Crystal  System  Method  Remark  Initial-state O 1s binding-energy shift (relative to its element's mean in the defect-free film) [eV]  Initial-state O 1s binding-energy shift (relative to the same atom without the defect) [eV]
InGaZnO4 (amorphous, quench rate = 270 K/ps)  O atom (bonded to 1 In and 2 Ga; 3.00 Å from the defect) at an O vacancy (charge +2; the missing O was bonded to 2 In and 1 Ga; nearest metals Ga at 1.9 Å, In at 2.4 Å, In at 2.6 Å, Ga at 3.5 Å and Ga at 3.5 Å)  r2SCAN meta-GGA  not checked against measurements; a learned potential made the glass; without the cell's charged background, about 0.2 eV higher per unit of positive charge; with the core hole its sign may differ  0.37  0.25